Within DFT (PBEsol), TaW5Mo2 (space group Pm) (+2% equibiaxial strain in (010)) is found to have a cell length a of 2.797 Å, a lattice parameter b of 4.390 Å, a cell length c of 10.57 Å, a mass density of 16.59 g/cc, a mean nearest-neighbour (NN) spacing of 2.719 Å and a minimum first-shell distance around W of 2.712 Å.
Within DFT (PBEsol), Mo7RuN8 (space group P-3m1) is found to have a cell length a of 2.831 Å, a cell length c of 22.52 Å, a mass density of 9.399 g/cc, a mean nearest-neighbour (NN) spacing of 2.136 Å, a minimum first-shell distance around Ru of 2.204 Å and a longest Ru bond length in the first coordination shell of 2.204 Å.
ordered Sn0.5Ge2.5C (space group P3m1) was studied in r2SCAN+rVV10, where its cell length a equals 3.819 Å, its cell length c equals 12.48 Å, its mass density equals 5.327 g/cc and its mean nearest-neighbour (NN) spacing equals 2.194 Å.
Within r2SCAN meta-GGA, ordered Sc0.8In0.2N (space group I4/m) (+1% equibiaxial strain in (001)) is found to have a cell length a of 7.259 Å, a cell length c of 4.507 Å, a mass density of 5.100 g/cc, a mean nearest-neighbour (NN) spacing of 2.226 Å, a minimum first-shell distance around N of 2.220 Å and a longest N bond length in the first coordination shell of 2.371 Å.
Within DFT (PBEsol), ordered Sn0.375Ge0.375Si0.25 (space group P3m1) (-0.5% equibiaxial strain in (11-20)) is found to have a cell length a of 4.177 Å, a cell length c of 13.73 Å, a mass density of 5.023 g/cc, a mean nearest-neighbour (NN) spacing of 2.523 Å, a minimum first-shell distance around Si of 2.367 Å and a longest Si bond length in the first coordination shell of 2.576 Å.
Au4N3F3 (space group C2) was studied in DFT (PBE), where its cell length a equals 11.19 Å, its lattice parameter b equals 4.263 Å, its cell length c equals 8.102 Å, its mass density equals 9.514 g/cc, its mean nearest-neighbour (NN) spacing equals 2.042 Å and its lattice angle β of the conventional cell equals 126.8 deg.
Within DFT (PBE), a free-standing 2D crystal of VSeTe is found to have a cell length a of 3.471 Å, a lattice parameter b of 6.001 Å, a mean nearest-neighbour (NN) spacing of 2.574 Å, a vertical height h between the lowest and highest atoms of 3.532 Å, a minimum first-shell distance around V of 2.503 Å and a longest V bond length in the first coordination shell of 2.718 Å.
Within DFT (PBEsol), GaBNSb (space group R3m) (external pressure of 3 GPa) is found to have a cell length a of 3.433 Å, a cell length c of 17.20 Å, a mass density of 6.137 g/cc, a mean nearest-neighbour (NN) spacing of 1.838 Å, a minimum first-shell distance around N of 1.538 Å and a longest N bond length in the first coordination shell of 1.538 Å.